Simulation summary

PBEsol gives Cu3La2AlO6 (C2/m) (remark: doubtful: the cell and its end members may not have kept one structure) an energy of mixing from CuAlO2 and CuLaO2 in the R-3m structure of 107.6 meV/atom. SevenNet-l3i5 (machine-learned potential) gives Cu3LaAl2O6 (C2/m) (remark: doubtful: the cell and its end members may not have kept one structure) an energy of mixing from CuAlO2 and CuLaO2 in the R-3m structure of 133.0 meV/atom.